Simulation summary

## θ-aluminum(III) oxide in C2/m, monoclinic, Hf$_\text{Al}$-F$_\text{O}$ complex, q = -1, S = 1/2, O site (3 Al neighbors, d$_{avg}$ = 1.83 Å) and Al site (6 O neighbors, d$_{avg}$ = 1.93 Å), point group ~C1
r²SCAN on HSE06 geometries results
N↑ − N↓ summed over all Al atoms: 0.29 electrons
N↑ − N↓ summed over all F atoms: 0.05 electrons
N↑ − N↓ summed over all Hf atoms: 0.43 electrons
N↑ − N↓ summed over all O atoms: 0.23 electrons

## wurtzite aluminium nitride, S$_\text{N}$-O$_\text{N}$ complex, spin-1/2 center with charge +1 and roughly C1 symmetry
HSE06 hybrid DFT results
remark: this charge is never the stable one
N↑ − N↓ summed over all Al atoms: 0.62 electrons
N↑ − N↓ summed over all N atoms: 0.29 electrons
N↑ − N↓ summed over all O atoms: 0.09 electrons
N↑ − N↓ summed over all S atoms: 0.00 electrons